First-principles data

## free-standing (100) slab of antipolar orthorhombic (Pbca) Hf0.5Zr0.5O2 with 6 cation layers, Miller indices referred to a 10.0 × 5.2 × 5.1 Å cell, alternating Hf and Zr planes, 2 O replaced by NH per 27 Å² cell on each surface
HSE06 on r2SCAN+rVV10 geometries results
remark: not checked against measurements; the bare film is only metastable
E(products) − E(reactants) per O replaced by NH when the bare slab reacts with NH3 and liberates H2O: 0.823 eV